DFT results

| compound | case | method | remark | result |
|---|---|---|---|---|
| cleavage of oxygen from surface-bound WOF₂, with WF₂ and O both staying adsorbed, on tetragonal WSi₂(112) terminated by silicon | - | RPBE//rev-vdW-DF2 | this method puts whole depositions too far uphill; the surface itself rearranges | reaction energy (each species adsorbed separately) -0.34 eV |
| bond-breaking step SiF₄* → SiF₃* + F* on silicon-precovered molybdenum (110), 14.3 Si nm⁻² | 1.12 nm² cell | rev-vdW-DF2 | not checked against measurements | reaction energy (each species adsorbed separately) -0.18 eV |
| cleavage of chlorine from surface-bound SiHCl, with SiH and Cl both staying adsorbed, on tetragonal MoSi₂(112) terminated by silicon | - | optB88-vdW//rev-vdW-DF2 | not checked against measurements; the surface itself rearranges | reaction energy (each species adsorbed separately) -0.25 eV |
| clean Ru(0001) | reaction HexSH → C6H13S* + H* (by S-H scission; HexSH = hexanethiol), 1.01 nm² cell | r2SCAN+rVV10 | not checked against measurements | reaction energy (from the separated reactants to the adsorbed products) -3.78 eV |
| dissociation of Si₃H₈* into SiH₃SiHSiH₃* and H* on the Si-terminated C54 TiSi₂(111) surface precovered with 10.3 Cl atoms/nm² | 1.36 nm² cell | optB88-vdW//rev-vdW-DF2 | not checked against measurements; the surface itself rearranges; the layer rearranges into a lower form than its reference; an adsorbed state may be short-lived; it may split as it lands; the layer rearranges into a higher form than its reference, and a lower one may exist; the layer has a lower arrangement that the search missed; may include a further rebuilding of the surface | reaction energy (each species adsorbed separately) 0.13 eV |
| splitting of chemisorbed CH₃CHCH₂ into adsorbed CH₃CHCH and a hydrogen adatom on Al-terminated RuAl(100) | - | RPBE//rev-vdW-DF2 | not checked against measurements | reaction energy (each species adsorbed separately) 0.24 eV |
| clean GaP(110) surface | reaction Be (adatom) + Ga (top layer) → Be (top layer) + Ga (adatom) (an adatom's exchange into the top layer), 1.25 nm² cell | ωB97M-V//r2SCAN+rVV10 | not checked against measurements | reaction energy -0.99 eV |
| dissociation of adsorbed CH₃F into adsorbed CH₃ and F on Rh(111) | - | optB88-vdW//rev-vdW-DF2 | not checked against measurements | reaction energy (each species adsorbed separately) -0.30 eV |
| dissociation of adsorbed SiH₂F into adsorbed SiH₂ and F on Ir(211) | - | optB88-vdW//rev-vdW-DF2 | not checked against measurements; a pose with a barely broken bond is lower | reaction energy (each species adsorbed separately) 0.32 eV |
| the reaction TaCp(CO)4* + H* → Ta(CO)4* + CpH* on Al-terminated Al3Ta(110) | - | r2SCAN+rVV10//rev-vdW-DF2 | this method puts whole depositions too far uphill | reaction energy (each species adsorbed separately) -0.92 eV |
| reaction Ti(C2H5)CpCl2* → TiCpCl2* + C2H5* on Al-terminated Al3Ti(110) | - | RPBE//rev-vdW-DF2 | this method puts whole depositions too far uphill; a bond is so stretched that an adsorbate may be little more than its pieces | reaction energy (each species adsorbed separately) -1.07 eV |
| OH-terminated amorphous Ta₂O₅ (4.7 OH nm⁻²) | reaction [C2H5O]* + Ru(tmm)(CO)3 → [C2H5O]Ru(tmm)(CO)2* + CO (Ru(tmm)(CO)3 = tricarbonyl(trimethylenemethane)ruthenium) at a full inhibitor layer of ethanol (bound by EtOH + OH* → C2H5O* + H2O; 4.7 per nm²), 1.27 nm² cell | optB88-vdW//r2SCAN+rVV10 | not checked against measurements; one patch of a glass that a learned potential made; the slab has a lower form | reaction energy (from the separated reactants to the separated products) 1.42 eV |
| β-phase Si₃N₄(0001) with surface group densities of 6.0 nm⁻² (NH₂) and 6.0 nm⁻² (NH) | reaction N-H* + WCl5 → N-WCl4* + HCl (first ligand exchange), 1.50 nm² cell | r2SCAN+rVV10 | not checked against measurements; other bonds change too | reaction energy (from the separated reactants to the separated products) -1.68 eV |
| amorphous SiO₂ with a surface OH concentration of 4.1 per nm² | reaction O-H* + O-BCl2* → (O)2BCl* + HCl (later ligand exchange; following O-H* + BCl3 → O-BCl2* + HCl; the grafted B is bonded to one O and one OH of the surface), 1.45 nm² cell | r2SCAN+rVV10 | not checked against measurements; one patch of a glass that a learned potential made | reaction energy (to the separated products) -0.03 eV; reaction energy (to the adsorbed products, before desorption) -0.30 eV; desorption energy of the gaseous product 0.27 eV |
| acac ligand loss from AlH₂(acac)* to give AlH₂* and acac* on NiAl(110) with Al/Ni termination | acac: acetylacetonate | RPBE//rev-vdW-DF2 | this method puts whole depositions too far uphill | reaction energy (each species adsorbed separately) 1.32 eV |
| dissociation of adsorbed CHCHCHCHCH into adsorbed CHCHCHCHC and H on Co(0001) | - | r2SCAN+rVV10//rev-vdW-DF2 | not checked against measurements | reaction energy (each species adsorbed separately) 0.11 eV |
| Si(100)-(2×1), with one H on each dimer atom | etch step (*Si)2(*SiH)SiCl + Cl(g) → Si-Cl-Si, with the radical bridging the two atoms whose bond has parted (Cl• breaking the Si-Si dimer bond), 1.18 nm² cell | rev-vdW-DF2//r2SCAN+rVV10 | not checked against measurements; the product isn't quite the equation's; without the halogen atom's spin-orbit coupling | reaction energy (from the separated reactants to the product, at the best site found) -1.85 eV |
| the reaction Al(C2H5)2(hfac)* → Al(C2H5)2* + hfac* on Al-terminated θ-CuAl2(001) | hfac: hexafluoroacetylacetonate | optB88-vdW//rev-vdW-DF2 | this method puts whole depositions too far uphill; the surface itself rearranges | reaction energy (each species adsorbed separately) 0.31 eV |
| Cu2O(100) with 5.6 bridging OH per nm² (a model of copper's native oxide) | reaction O-H* + Mo(NMe2)4 → O-Mo(NMe2)3* + HNMe2 (Mo(NMe2)4 = tetrakis(dimethylamido)molybdenum), 1.43 nm² cell | HSE06-D3(BJ)//r2SCAN+rVV10 | not checked against measurements | reaction energy (from the separated reactants to the adsorbed products) -1.81 eV; reaction energy (from the separated reactants to the separated products) -1.46 eV; desorption energy of the gaseous product 0.36 eV |
| OH-terminated amorphous HfO₂ (6.7 OH nm⁻²) | reaction [C4H10O3P]H* + Hf(NMe2)4 → [C4H10O3P]Hf(NMe2)3* + HNMe2 (Hf(NMe2)4 = tetrakis(dimethylamido)hafnium) at a full inhibitor layer of butylphosphonic acid (bound by BuPO3H2 + OH* → PC4H10O3* + H2O; 3.3 per nm²), 1.19 nm² cell | rev-vdW-DF2//r2SCAN+rVV10 | not checked against measurements; one patch of a glass that a learned potential made | reaction energy (from the separated reactants to the adsorbed products) -0.96 eV |
| elementary step AlFI₃* → AlFI₂* + I* on the Al-terminated (110) surface of γ-TiAl | - | RPBE//rev-vdW-DF2 | this method puts whole depositions too far uphill | reaction energy (each species adsorbed separately) -0.48 eV |
| surface reaction IrCl(CO)₃(a) → IrCl(CO)₂(a) + CO(a) over Si-terminated IrSi(011) (axes b < a < c) | - | r2SCAN+rVV10//rev-vdW-DF2 | this method puts whole depositions too far uphill | reaction energy (each species adsorbed separately) -0.60 eV |
| amorphous ZrSiO₄ network | reaction Zr-O + H2O → Zr-OH + H-O of one molecule with one Zr-O bond, at one 2.23 Å bond picked as typical, with the attacked Zr bonded to 7 O, and the leaving O to 4 Zr at angles of 97°, 109° and 140° to the bond | PBE0-D3(BJ) on r2SCAN+rVV10 geometries | the same calculation in r2SCAN+rVV10 missed its lab check on reaction energies; a learned potential made the glass; other bonds change too; the search is unsure in glasses with a metal; the attacked bond doesn't fully break | reaction energy (from the free gas and the empty glass, negative if favourable) 0.85 eV |